monoclinic Pd8GaSb2 [C2/m] by r2SCAN => abs(C_Q) for Sb 70.2 MHz, highest Sb NQR frequency 20.7 MHz
K2NaAlAs2 [Ibam] by r2SCAN+rVV10 => slope of E_g versus pressure 189 meV/GPa, calculated ∂E_g/∂(ln V) -5.05 eV, calculated a_V (lowest direct gap) -4.89 eV, incompressibility K 26.7 GPa
orthorhombic La5Ru2Pt2 [Cmce] by r2SCAN => density of states at the Fermi level with spin-orbit coupling 0.68 per eV per atom, atomization energy per atom with SOC 5.28 eV/atom
monoclinic Na3FeO4 [P2/c] by r2SCAN+U => ΔE_f -1.54 eV/atom
orthorhombic Y3FeC3 [Cmcm] by r2SCAN => N(E_F) 0.32 per eV per atom
orthorhombic CsNaTiF6 [Pbcm] by r2SCAN => incompressibility 32 GPa
tetragonal MnRh5Al4 [P4/mmm] by r2SCAN => imaginary part of the interband dielectric function at 3 eV 12, imaginary part of the interband dielectric function at 5 eV 6.3
orthorhombic Sr2NiRhGe2 [Ibam] by r2SCAN+rVV10 => L* 73, a* value 7, colour coordinate b* 13, CIELAB chroma C* 14
orthorhombic Nb3V2B6 [Cmmm] by r2SCAN => imaginary part of the interband dielectric function at 0.5 eV 69, imaginary part of the interband dielectric function at 0.75 eV 43, imaginary part of the interband dielectric function at 1 eV 34, imaginary part of the interband dielectric function at 1.25 eV 34, imaginary part of the interband dielectric function at 1.5 eV 26, imaginary part of the interband dielectric function at 2 eV 21
tetragonal K4Mg3F10 [I4/mmm] by r2SCAN => energy offset between the first and second valence bands 0.00 eV
monoclinic GdRhBr6 [C2] by r2SCAN+rVV10 => CBM effective mass 2.10 m_0
trigonal SrCd2As2 [P-3m1] by HSE06 => calculated VBM–CBM gap 0.93 eV
tetragonal CaNiAgGe2 [I-4m2] by r2SCAN => imaginary part of the interband dielectric function at 0.5 eV 43, imaginary part of the interband dielectric function at 0.75 eV 25, imaginary part of the interband dielectric function at 1 eV 15, imaginary part of the interband dielectric function at 1.25 eV 11, imaginary part of the interband dielectric function at 1.5 eV 9.9, imaginary part of the interband dielectric function at 2 eV 8.5
monoclinic KBiBeF6 [P21/m] by r2SCAN with spin–orbit coupling => r2SCAN E_g w/ SOC 4.95 eV
NiHfCl6 [P-31c] by r2SCAN+U+rVV10 => maximum integrated spin magnetization within an atomic sphere 1.68 μ_B
monoclinic Hf5S8 [C2/m] by r2SCAN => mean atomic volume 20.9 Å3/atom
CaCo4B4 [P42/n] by r2SCAN => V_zz(Ca) 5.17 ×10²¹ V/m², Ca quadrupolar asymmetry parameter η_Q 0.04, abs(C_Q) for Ca 5.10 MHz, highest Ca NQR frequency 1.09 MHz, V_zz(Co) 1.71 ×10²¹ V/m², Co quadrupolar asymmetry parameter η_Q 0.59
Sc5Ir6Al [Immm] by r2SCAN (remark: metallic, and in good metals electrons carry most of the heat) => B/G 2.06, v_l 5.08 km s⁻¹, v_t 2.76 km s⁻¹, average elastic wave velocity v_m 3.08 km s⁻¹, Debye characteristic temperature 364 K, theoretical minimum κ_L 0.93 W/m-K
tetragonal AcFe2PaO8 [I-4m2] by r2SCAN+U => mean atomic volume 14.7 Å3/atom
monoclinic Sr2V3O8 [C2/m] by r2SCAN+U => ⟨q_Bader⟩(Sr) 1.65 e, ⟨q_Bader⟩(V) 2.19 e, ⟨q_Bader⟩(O) -1.23 e
monoclinic K2Na2ThSe4 [C2/m] by r2SCAN+rVV10 => distance between the nearest sodium and selenium atoms 2.84 Å, distance between the nearest thorium and selenium atoms 2.89 Å, distance between the nearest potassium and selenium atoms 3.22 Å
orthorhombic SrCaAuSi3 [Fmmm] by r2SCAN => second-order elastic constant C11 198 GPa, second-order elastic constant C12 22.9 GPa, second-order elastic constant C13 52.0 GPa, second-order elastic constant C22 106 GPa, second-order elastic constant C23 22.2 GPa, second-order elastic constant C33 198 GPa
monoclinic Hg3TeS2 [Cc] by r2SCAN+rVV10 => N(E_F) 0.005 per eV per atom
trigonal K3Ti2NbO8 [P-3m1] by r2SCAN => mean K Bader volume 18.9 Å3, mean Ti Bader volume 8.4 Å3, mean Nb Bader volume 8.9 Å3, mean O Bader volume 16.8 Å3